## monoclinic HfO2 (space group P21/c), Lu on Hf's site next to W on Hf's site, charge -1, spin 1, about C1 symmetry, nucleus: Lu with 7 O at 2.15 to 2.35 Å, part of the defect, 3.3 Å from the atom with the most spin
PBEsol on HSE06 geometries results
remark: the isotropic part lacks core polarization
isotropic ¹⁷⁵Lu hyperfine coupling a: 14.1 MHz
anisotropic ¹⁷⁵Lu hyperfine constant b (A∥ = a + 2b): 0.68 MHz